Computed values

DFT (PBEsol) predicts that the (0001) facet of C40 TaGe₂ (t_film = 9.0 Å) has a density of states within about 0.2 eV of the Fermi level of 0.682 states/eV per atom. r2SCAN meta-GGA gives a film with its surfaces parallel to the (110) planes of Cu (ca. 11 Å thick, outermost copper exchanged for antimony) a density of states within about 0.2 eV of the Fermi level of 0.289 states/eV per atom. rVV10 predicts that an isolated sheet of HfSnSe₂Te₂ [P2/m, #10] (1 layer thick) (remark: doubtful: the k-mesh, or the interpolation on it, may be too coarse) has a density of states within about 0.2 eV of the Fermi level of 0.305 states/eV per atom. BLYP predicts that C54 TiSi2 [Fddd] has a density of states within about 0.2 eV of the Fermi level of 0.369 states/eV per atom. rev-vdW-DF2 gives an isolated sheet of ordered FeS₀.₅Se₀.₅ [P4mm, #99] (1 layer thick) a density of states within about 0.2 eV of the Fermi level of 0.611 states/eV per atom. DFT (PBEsol) gives FeNiP4 [P2/m] a density of states within about 0.2 eV of the Fermi level of 0.188 states/eV per atom, a spin polarisation near the Fermi level of 21.48 % and a largest spin moment on one atom of 0.570 μB. DFT-LDA predicts that the (110) facet of CoAgAl₂ [P4/mmm, #123] (t_film = 6.1 Å) has a density of states within about 0.2 eV of the Fermi level of 0.770 states/eV per atom and a largest spin moment on one atom of 0.210 μB. DFT (PBE) gives the (010) facet of CoPt₂Al₂ [Imm2, #44] (t_film = 5.6 Å) a density of states within about 0.2 eV of the Fermi level of 0.828 states/eV per atom. AM05 predicts that a film with its surfaces parallel to the (100) planes of TaZrN (ca. 8 Å thick, outermost zirconium exchanged for aluminum) has a density of states within about 0.2 eV of the Fermi level of 0.483 states/eV per atom. DFT (PBEsol) gives the (11-20) surface of SrSi2 [P-3m1] (9.9 Å film) (remark: doubtful) a density of states within about 0.2 eV of the Fermi level of 0.262 states/eV per atom. DFT-LDA gives the (001) surface of Fe2Si [I4/mmm] (17.6 Å film) a density of states within about 0.2 eV of the Fermi level of 0.935 states/eV per atom, a spin polarisation near the Fermi level of -10.66 % and a largest spin moment on one atom of 2.241 μB. DFT (PBEsol) gives the (001) facet of Ti₃CuAl₂ [P2/m, #10] (t_film = 6.8 Å) a density of states within about 0.2 eV of the Fermi level of 1.357 states/eV per atom and a largest spin moment on one atom of 0.002 μB. DFT (PBEsol) gives MgHf2N3I [P4/mmm] a density of states within about 0.2 eV of the Fermi level of 0.225 states/eV per atom. DFT (PBE) gives the (112̄0) facet of TaWN₂ [P6̄m2, #187] (t_film = 7.2 Å) a density of states within about 0.2 eV of the Fermi level of 0.444 states/eV per atom. rev-vdW-DF2 predicts that MoReS₄ [Pm, #6] has a density of states within about 0.2 eV of the Fermi level of 0.490 states/eV per atom. DFT (PBE) gives NbBiCl [P3m1, #156] a density of states within about 0.2 eV of the Fermi level of 0.564 states/eV per atom and a mean Fermi velocity of 4.292 10⁵ m/s. PW91 predicts that the (010) facet of FeCoNi [Imm2, #44] (t_film = 8.7 Å) has a density of states within about 0.2 eV of the Fermi level of 1.097 states/eV per atom, a spin polarisation near the Fermi level of -68.61 % and a largest spin moment on one atom of 2.901 μB. DFT (PBE) predicts that the (001) facet of delta′-Ti₂N [I4₁/amd, #141] (t_film = 11.0 Å) has a density of states within about 0.2 eV of the Fermi level of 0.639 states/eV per atom. DFT (PBE) predicts that Mo₃Ge₂Si₄ [C2/m, #12] (remark: doubtful) has a density of states within about 0.2 eV of the Fermi level of 0.110 states/eV per atom. r2SCAN meta-GGA predicts that the (100) facet of Ag₂In₅ [C2/m, #12] (t_film = 10.0 Å) (remark: doubtful: the cells may differ in a second way, such as a distortion that only some of them made, so their differences needn't come from the stated change) has a density of states within about 0.2 eV of the Fermi level of 0.419 states/eV per atom. DFT (PBE) predicts that the (11-20) surface of LaCu2 [P6/mmm] (4.3 Å film) has a density of states within about 0.2 eV of the Fermi level of 1.077 states/eV per atom. DFT-LDA gives the (112̄0) facet of ordered Hf₀.₇₅Ti₀.₂₅C [R3̄m, #166] (t_film = 6.4 Å) a density of states within about 0.2 eV of the Fermi level of 0.252 states/eV per atom. DFT (PBE) gives the (112̄0) facet of PtAg [P6̄m2, #187] (t_film = 4.2 Å) a density of states within about 0.2 eV of the Fermi level of 1.065 states/eV per atom. DFT (PBE) gives the (111) facet of CaF2-type NiSi₂ (t_film = 6.3 Å) a density of states within about 0.2 eV of the Fermi level of 0.452 states/eV per atom.